[PBEsol, fully quasi-harmonic] ThIr (Pnma): mean linear thermal expansion coefficient at 300 K (full QHA, PBEsol) = 6.7 ppm/K
[DFT (PBEsol)] GaZr₂ (I4/mcm): mean linear thermal expansion coefficient at 300 K (full QHA, PBEsol) = 9.9 ppm/K, magnitude ratio of negative to positive mode contributions to the CTE at 300 K (PBEsol) = 0.0 %
[DFT (PBEsol)] HgTl3Bi (I4mm): mean linear thermal expansion coefficient at 300 K (full QHA, PBEsol) = 54.9 ppm/K, magnitude ratio of negative to positive mode contributions to the CTE at 300 K (PBEsol) = 0.0 %, (∂T/∂P)_S at 300 K from PBEsol = 20.5 K/GPa
[DFT (PBEsol)] HoSb (Fm3̄m): mean linear thermal expansion coefficient at 300 K (full QHA, PBEsol) = 10.6 ppm/K
[DFT (PBEsol)] Ga3Al2SiSb4 (P1): mean linear thermal expansion coefficient at 300 K (full QHA, PBEsol) = 5.3 ppm/K, magnitude ratio of negative to positive mode contributions to the CTE at 300 K (PBEsol) = 35 %
[DFT (PBEsol)] Ga₅Si₁₁As₄ (P4̄m2): mean linear thermal expansion coefficient at 300 K (full QHA, PBEsol) = 3.5 ppm/K, magnitude ratio of negative to positive mode contributions to the CTE at 300 K (PBEsol) = 40 %
[DFT (PBEsol)] Zr₃B₄N (R3̄m): mean linear thermal expansion coefficient at 300 K (full QHA, PBEsol) = 5.5 ppm/K, magnitude ratio of negative to positive mode contributions to the CTE at 300 K (PBEsol) = 0.0 %
[DFT (PBEsol)] Ga₃Ni₂Li (P3̄m1): mean linear thermal expansion coefficient at 300 K (full QHA, PBEsol) = 21.8 ppm/K, magnitude ratio of negative to positive mode contributions to the CTE at 300 K (PBEsol) = 0.0 %, PBEsol Bα² (bulk modulus B at 0 K, mean linear CTE α at 300 K) = 44.0 J/(m³ K²)
[DFT (PBEsol)] TbCd3 (P63/mmc): mean linear thermal expansion coefficient at 300 K (full QHA, PBEsol) = 20.3 ppm/K, proportion of the positive thermal expansion contribution cancelled by negative-Grüneisen phonons at 300 K in PBEsol = 0.0 %, (∂T/∂P)_S at 300 K from PBEsol = 8.7 K/GPa
[DFT (PBEsol)] Al₂Be₂Y (I4/mmm): mean linear thermal expansion coefficient at 300 K (full QHA, PBEsol) = 11.0 ppm/K, magnitude ratio of negative to positive mode contributions to the CTE at 300 K (PBEsol) = 0.0 %
[DFT (PBEsol)] Ga₂Nb₃ (P4/mbm): mean linear thermal expansion coefficient at 300 K (full QHA, PBEsol) = 7.4 ppm/K, magnitude ratio of negative to positive mode contributions to the CTE at 300 K (PBEsol) = 0.0 %, PBEsol Bα² (bulk modulus B at 0 K, mean linear CTE α at 300 K) = 9.1 J/(m³ K²)
[DFT (PBEsol)] Dy3InN (Pm-3m): mean linear thermal expansion coefficient at 300 K (full QHA, PBEsol) = 8.9 ppm/K, proportion of the positive thermal expansion contribution cancelled by negative-Grüneisen phonons at 300 K in PBEsol = 0.0 %